{"formula": "Ge dangling-bond defect of the Ge_2O≡Ge type near the interface of GeO₂ on Ge(001)", "case": "0.8 Å into the Ge from interface 1", "xc": "hybrid DFT (HSE06)", "remark": "one site in one model; one charge is only metastable; this method failed its lab check on Si and SiC", "vertical (Franck–Condon) transition level from charge state +1 to 0, above EV of Ge [eV]": 0.42, "reorganisation energy released in charge state 0 after vertical charge transition from +1 [eV]": 0.46, "offset ΔQ of the potential energy minima in the configuration coordinate diagram, +1/0 [amu^½ Å]": 5.6}